Compound, Space group, Case, Functional, Softest optical mode frequency at q = 0 (negative if unstable) [cm-1], Direction-averaged optical dielectric constant, Direction-averaged n(0)
MgO6Sr5, #12, +2% biaxial strain parallel to (100), r2SCAN+D3(BJ)-ATM, -112.1, 3.532, 1.879
Br4I2Na2Te, #12, -, DFT (PBEsol), 23.45, 5.134, 2.266